First-principles data

- Nb4SiTe4 (Pbam), (010) surface: r2SCAN+rVV10 electron work function 5.01 eV
- L12 AlCu3(111) slab: r²SCAN electron work function 4.86 eV
- Bi2AsTe(10-17) slab (#166): r2SCAN+rVV10 electron work function 4.11 eV
- Cr7Nb6(01-12) slab (#166), non-spin-polarized: GGA-PBEsol electron work function 4.38 eV
- Zr3Si2(210) slab (#127): r2SCAN+rVV10 electron work function 3.82 eV
- Mg7Ca2(10-11) slab (#166): r²SCAN electron work function 3.24 eV
- ScPtCd (P-62m), (30-32) surface: r²SCAN electron work function 3.82 eV
- HfSeI(001) slab (#59): r²SCAN electron work function 4.37 eV